DFT results

At the LAK on r²SCAN geometries level, a Ga atom (bonded to 4 O at 1.81 to 1.86 Å) in amorphous Ga2O3 (melt-quench model no. 5, without defects) (remark: such values missed their lab check; a learned potential made the glass) shows a quadrupole coupling C_Q of ⁷¹Ga of 11.1 MHz.
At the TASK level, a Ga vacancy near the interface between HfO2 and GaAs(110) (3.3 Å into GaAs from interface 2, lower (110) face of GaAs against HfO2, site bonded to 4 As) (remark: one site in one model; shallow levels aren't counted; the defect moves or rebonds away from this site; a broken-symmetry spin state) shows a stable charge with the Fermi level at the VBM of GaAs of 1 e and a stable charge with the Fermi level at the CBM of GaAs of -3 e.